First-principles data

Compound & Space group & System & Functional & Remark & Result \\
\hline
MgB9N & R-3m & Mg vacancy & r2SCAN with HSE06 band edges & further charges may be stable & emission width at 300 K (electron capture at charge -1) 0.32 eV \\
triclinic Ca$_{5}$Ge$_{3}$O$_{11}$ & P$\bar{1}$ & Ge interstitial & r2SCAN with HSE06 band edges & further charges may be stable & emission width at 300 K (electron capture at charge +4) 0.75 eV \\
orthorhombic ordered Ga$_{0.5}$Al$_{0.5}$N & Pmc2$_{1}$ & N interstitial & r2SCAN with HSE06 band edges & further charges may be stable & emission width at 300 K (hole capture at charge 0) 0.79 eV \\
cubic perovskite SrTiO$_{3}$ & - & La replacing Ti & r2SCAN with HSE06 band edges & The perfect crystal gains by a distortion that a defect or a carrier set off in another calculation, so it is probably unstable at 0 K, and these numbers are for the undistorted form & emission width at 300 K (electron capture at charge 0) 0.75 eV \\